Task: estimate the HSE06 ΔSCF on r2SCAN geometries result for an O atom (of a hydroxyl; neighbours Zn at 2.03 Å (which has 4 O), Zn at 2.11 Å (4 O), Zn at 2.12 Å (4 O); H at 0.971 Å; 0.97 Å from the defect) at interstitial H (charge +1; as a hydroxyl; nearest metals Zn at 2.5 Å, Zn at 2.6 Å, Zn at 2.6 Å, In at 2.7 Å and In at 3.2 Å) in amorphous InGaZnO4 of low density (5.24 g/cm³) (remark: a learned potential made the glass; includes a lasting rearrangement of the glass; without the cell's charged background, about 0.2 eV higher per unit of positive charge).
Answer: O 1s core-level shift (CLS) from the mean O binding energy in the pristine film 1.41 eV

Q: What does r2SCAN ΔSCF on r2SCAN+rVV10 geometries give for an O atom (in Cl3H2HfO3Si; bonded to Si and Hf) of the adsorbed product of the step Hf-O-H* + SiCl4 → Hf-O-SiCl3* + HCl (earlier: HfCl4 binds at O-H and loses Cl as HCl, then H2O replaces the grafted group's Cl with OH, releasing HCl (three times)) on α-cristobalite SiO₂ (101) with silanol number α_OH = 4.9 nm⁻² (single silanols) (coverage 0.61 per nm²) (remark: not checked against measurements; the product may have lower forms)?
A: The oxygen 1s core-electron binding energy shift (ΔCEBE) from O bonded to 2 H in gaseous H₂O is -2.57 eV, the ΔBE_initial(O 1s) vs. O bonded to 2 H in H₂O(g) is 0.41 eV and the O 1s BE shift due to final-state effects, referenced to O with 2 bonded H neighbors in H₂O vapor is -2.98 eV.

Q: What does r2SCAN ΔSCF on r2SCAN+rVV10 geometries give for an O atom (in C7H5CoO2; bonded to C) of reacted CoCp(CO)2 (inserted into a surface Si-Si bond) on Si(100)-(2×1) with the dangling bond of every dimer atom saturated by one F (coverage 0.85 per nm²) (remark: not checked against measurements; other products may be lower)?
A: The core-level O 1s binding-energy shift (relative to O bonded to C in gaseous CoCp(CO)2) is -0.37 eV, the initial-state part of the O 1s shift (relative to O bonded to C in gaseous CoCp(CO)2) is 1.17 eV and the final-state (screening) part of the O 1s shift (relative to O bonded to C in gaseous CoCp(CO)2) is -1.54 eV.